We ran DFT-LDA on a (311) slab of silicon (Si) (6.6 Å film, hydrogen-capped) (remark: doubtful: it includes the strain energy of another functional's geometry) and found that its surface energy γ relative to the bulk crystal and gas-phase H2 is 0.250 J m-2.